Computed values

Formula, System, Functional, Remark, Result
"Si(100)-(2×1), with one F on each dimer atom", "etch step (*Si)2(*SiF)SiF + H2O(g) → (*Si)2(*SiF)Si(OH) + HF(g) (H2O replacing F), 1.18 nm² cell", r²SCAN+rVV10, "its k-points omit Γ, so the gap may be too wide", "vacuum-aligned HOMO level of the starting slab -6.77 eV; vacuum-aligned LUMO level of the starting slab -5.34 eV; E_HOMO − E_vac of the slab (after the step, any gaseous product desorbed) -6.41 eV"
(101) surface of α-cristobalite SiO2 with 4.9 fluorine atoms per square nanometer, "etch step (*O)SiF3 + HF(g) + HF(g) → *OH + HF(g) + SiF4(g) (HF breaking the last Si-O back bond, with a second HF as the proton's relay; once the site has reacted with 2 HF), 1.63 nm² supercell", r²SCAN+rVV10, -, vacuum-aligned HOMO level of the starting slab -9.17 eV; vacuum-aligned LUMO level of the starting slab -2.26 eV; dipole change Δμ per cell along the outward surface normal (TS minus starting surface) -0.11 e Å